Computed values

Rh(cod) adsorbed on Rh(111) precovered with 4.0 N per nm², 1.01 nm² cell, cod: 1,5-cyclooctadiene by optB88-vdW//rev-vdW-DF2 (remark: the same calculation in rev-vdW-DF2 missed its lab check on clean surfaces) → formation energy w.r.t. Rh(s) + CH<sub>4</sub>(g) + H<sub>2</sub>(g) 6.32 eV, ΔE<sub>ads</sub> relative to the clean surface (positive = weaker adsorption) -0.30 eV
atomic H adsorbed on Mo(110) precovered with 7.1 NH per nm², 1.12 nm² cell by rev-vdW-DF2 (remark: this method missed its lab check on clean surfaces; the layer has a lower arrangement that the search missed; the search may have missed a lower arrangement of the layer) → formation energy E<sub>f</sub> with respect to gaseous H<sub>2</sub> -0.55 eV, ΔE<sub>ads</sub> relative to the clean surface (positive = weaker adsorption) 0.16 eV
SiH2OC(CH3)(CHC(CH3)(O)) adsorbed on Ru(10-15) by optB88-vdW//rev-vdW-DF2 (remark: the same calculation in rev-vdW-DF2 missed its lab check; some starts fell apart, so it may be short-lived) → E<sub>f</sub> (vs. CH<sub>4</sub>(g), H<sub>2</sub>O(g), SiH<sub>4</sub>(g), H<sub>2</sub>(g)) 0.88 eV
interstitial oxygen in amorphous InGaZnO<sub>4</sub>, at a site where it rests at charge 0 as a peroxide ion, with O bonded to Ga at 1.84 Å, In at 2.18 Å, and O bonded to Zn at 1.98 Å, Zn at 2.02 Å, Fermi level at the conduction band minimum, against ½O2 by DD-PBE0 (remark: a learned potential made the glass; not checked against measurements, and a related check on crystals missed; one site in one model) → formation energy in charge state 0 1.02 eV, formation energy in charge state -2 -1.77 eV
CH3CHNHCH3 adsorbed on Ni-terminated δ-Ni2Si(100) (axes b < a < c) by rev-vdW-DF2 (remark: this method missed its lab check) → formation energy taking CH<sub>4</sub>(g), NH<sub>3</sub>(g) and H<sub>2</sub>(g) as reference states 1.62 eV
oxygen interstitial defect in amorphous In-Ga-Zn oxide of metal composition In:Ga:Zn = 1:2:1, at a site where it rests at charge 0 as a peroxide ion, with O bonded to Zn at 2.04 Å, Zn at 2.04 Å, Zn at 2.05 Å, and O bonded to Ga at 2.01 Å, In at 2.20 Å, Fermi level at the conduction band minimum, against ½O2 by DD-PBE0 (remark: a learned potential made the glass; not checked against measurements, and a related check on crystals missed; one site in one model) → formation energy in charge state 0 0.76 eV
an O vacancy holding one H in amorphous In-Ga oxide (In:Ga = 1:2), mean over 3 sites with 1 In + 3 Ga around the site, Fermi level at the conduction band minimum, against ½O2 and ½H2 by HSE06 hybrid DFT (remark: a learned potential made the glass; not checked against measurements; some of its traps are shallow in r2SCAN, and may ionise in a larger cell) → formation energy in charge state -1 5.24 eV
atomic Ir adsorbed on Ir(211) by rev-vdW-DF2 (remark: this method missed its lab check) → formation energy referenced to solid Ir 0.52 eV
PF adsorbed on the Al/Ir termination of IrAl(110) by rev-vdW-DF2 (remark: this method missed its lab check; an adsorbate has partly split) → formation energy taking HF(g), PH<sub>3</sub>(g) and H<sub>2</sub>(g) as reference states -2.05 eV
N_O in amorphous In-Zn oxide (In:Zn = 1:2), at an O site originally bonded to Zn at 1.95 Å, Zn at 2.03 Å, In at 2.12 Å, In at 2.51 Å, Fermi level at the conduction band minimum, against ½N2 and ½O2 by HSE06 (relaxed in HSE06) (remark: a learned potential made the glass; not checked against measurements, and a related check on crystals missed; one site in one model) → formation energy in charge state 0 4.65 eV, formation energy in charge state -1 4.21 eV
one added water molecule (whole or as two hydroxyls) in amorphous In-Ga oxide (In:Ga = 3:1), at a site beside a void where it rests at charge 0 as two hydroxyls, with O bonded to In at 2.15 Å, In at 2.24 Å, In at 2.39 Å, and O bonded to In at 2.24 Å, In at 2.27 Å, Fermi level at the conduction band minimum, against water vapour by HISS (remark: a learned potential made the glass; not checked against measurements, and a related check on crystals missed; without dispersion; one site in one model) → formation energy in charge state 0 -0.69 eV
Al(CH3CH(CH2)CH3)Br adsorbed on Al/Sc-terminated Al3Sc(111) by rev-vdW-DF2 (remark: this method missed its lab check) → ΔE<sub>form</sub> (ref. Al(s), HBr(g), CH<sub>4</sub>(g), H<sub>2</sub>(g)) -0.03 eV
Ni(tmeda)(C2H5)Cl adsorbed on Al/Ni-terminated NiAl(110), tmeda: tetramethylethylenediamine by r2SCAN+rVV10//rev-vdW-DF2 (remark: the same calculation in rev-vdW-DF2 missed its lab check) → E<sub>f</sub> [Ni(s)/CH<sub>4</sub>(g)/NH<sub>3</sub>(g)/HCl(g)/H<sub>2</sub>(g) references] 6.50 eV
MoI adsorbed on Si-terminated Mo5Si3(110) by RPBE//rev-vdW-DF2 (remark: the same calculation in rev-vdW-DF2 missed its lab check) → formation energy w.r.t. Mo(s) + HI(g) + H<sub>2</sub>(g) -0.57 eV
N on O's site in amorphous Ga-Zn oxide (Ga:Zn = 1:1), at an O site originally bonded to Ga at 1.80 Å, Ga at 1.83 Å, Zn at 1.95 Å, Fermi level at the conduction band minimum, against ½N2 and ½O2 by HSE06 (relaxed in HSE06) (remark: a learned potential made the glass; not checked against measurements, and a related check on crystals missed; one site in one model) → formation energy in charge state +1 5.98 eV, formation energy in charge state 0 4.60 eV, formation energy in charge state -1 3.79 eV
SiClN(C(CH<sub>3</sub>)(NCH(CH<sub>3</sub>)<sub>2</sub>))(CH(CH<sub>3</sub>)<sub>2</sub>) on the Ni/Si-terminated NiSi(111) surface by r2SCAN+rVV10//rev-vdW-DF2 (remark: the same calculation in rev-vdW-DF2 missed its lab check; the surface itself rearranges) → formation energy w.r.t. CH<sub>4</sub>(g), NH<sub>3</sub>(g), SiH<sub>4</sub>(g), HCl(g) and H<sub>2</sub>(g) 4.08 eV